DFT results

We ran r²SCAN+U on NiFe5O8 (C2/m) and found that its V/N is 10.6 A^3/atom.
When Y5Au2 (C2/c, no. 15) is calculated with DFT-r2SCAN, the V/N is 28.3 A^3/atom.
When Cs3KCl4 (Cmmm, no. 65) is calculated with r²SCAN+rVV10, the V/N is 38.7 A^3/atom.
When C16H14Cl2CuN4S2 (P21/c, no. 14) is calculated with r²SCAN+rVV10, the V/N is 11.1 A^3/atom.